Q: What does r²SCAN give for an In atom (bonded to 5 O at 2.06 to 2.15 Å) in amorphous oxide of In and Zn in the atomic ratio 2:1 (sample 7, generated by quenching, no defect introduced) (remark: such values missed their lab check, which had only other elements; a learned potential made the glass)?
A: The quadrupole coupling C_Q of ¹¹⁵In is 209 MHz and the field-gradient asymmetry η is 0.40.

Task: estimate the r²SCAN result for a Ge dangling bond (backed by two Si and one Ge) with P in place of the Ge near the interface of SiO2 on relaxed Si0.5Ge0.5(001) (Si0.5Ge0.5 side of interface 2, d = 0.5 Å) (remark: one site in one model; shallow levels aren't counted).
Answer: stable charge across the gap of Si0.5Ge0.5 0.00 e